Computed values

RPBE//rev-vdW-DF2 gives the step HCOOH* → HCOO* + H* on DMBD-precovered Ru(10-15) (1.2 DMBD/nm²) (1.69 nm² cell, dmbd: 2,3-dimethylbutadiene) (remark: the clean surface's cell may differ in width) an energy of the transition state less that on the clean surface, both relative to the gas of -0.04 eV.
RPBE//rev-vdW-DF2 gives bond cleavage in HCOOH* to yield CHOH* and O* on Mo(110) with an acetylacetonate adlayer of 2.3 ligands nm⁻² (1.75 nm² cell, acac: acetylacetonate) (remark: the layer has a lower arrangement that the search missed; the clean surface's cell may differ in width; the top lies below the separated reactants or products) an energy of the transition state less that on the clean surface, both relative to the gas of 0.39 eV.
r2SCAN+rVV10//rev-vdW-DF2 gives bond cleavage in CH3OH* to yield CH2OH* and H* on Ir(111) with an acetylacetonate adlayer of 3.1 ligands nm⁻² (1.61 nm² cell, acac: acetylacetonate) (remark: the same calculation in rev-vdW-DF2 missed its lab check on clean surfaces' barriers; the layer has a lower arrangement that the search missed; the search may have missed a lower arrangement of the layer; it binds differently on the clean surface; the clean surface's cell may differ in width) an energy of the transition state less that on the clean surface, both relative to the gas of 0.81 eV.
RPBE//rev-vdW-DF2 predicts that Rh(acac)(CO)2* → Rh(CO)2* + acac* on Rh(211) with 7.3 CO nm⁻² preadsorbed (1.78 nm² cell, acac: acetylacetonate) (remark: it binds differently on the clean surface) has an energy of the transition state less that on the clean surface, both relative to the gas of 3.07 eV.